formula; space group; case; functional; remark; result
Mg3VO4; Pm-3m; -; r2SCAN meta-GGA; -; net magnetic moment μ 0.00 μB per atom
Fe3Co2Ni; P4/mmm; -; PET-OMat-S (machine-learned potential); -; cell volume per atom 11.5 Å^3/atom
Mg2Cd4ZnSe7; R3m; +2% uniaxial deformation along [0001]; GGA-PBEsol; -; me* 0.09 m_e
GaB5N5P; P3m1; -; PET-OMat-S (machine-learned potential); doubtful: it includes the strain energy of another functional's geometry; heat of formation -0.34 eV per atom
Sr2HfSnO6; I4/m; -; GGA-PBEsol; -; computed Eg (direct) 3.803 eV
h-BN; P63/mmc; -1.5% biaxial strain in the (0001) plane, other dimensions held; rev-vdW-DF2; -; lowest q = 0 optical phonon frequency ν_opt (minus sign if imaginary) 36.38 cm-1
ScBN2; Pmm2; -; rev-vdW-DF2; -; me* 0.53 m_e
In3P2As; P3m1; (0001) in-plane biaxial strain of -0.75%; GFN1-xTB (tight binding); -; cell volume per atom 26.8 Å^3/atom
TlAlBi2; P4/mmm; -; GGA-PBEsol; -; mean density of states in a window of roughly ±0.2 eV centred on EF 0.534 states/eV per atom
Pb3C2Ge; I-4m2; -; GGA-PBE; -; "mean density of states in a window of roughly ±0.2 eV centred on EF 0.249 states/eV per atom; Hill shear modulus 18.42 GPa; Young's modulus (Voigt–Reuss–Hill average) 49.75 GPa; C11 83.61 GPa; C12 42.95 GPa; C13 46.10 GPa"
SbCoO2S; Pmm2; -; rev-vdW-DF2; not the ground state; cell volume per atom 14.5 Å^3/atom
ordered GaTe0.5Se0.5; P-6m2; +1.6% uniaxial deformation along [1-100]; PBE+D3(BJ); -; cell volume per atom 27.5 Å^3/atom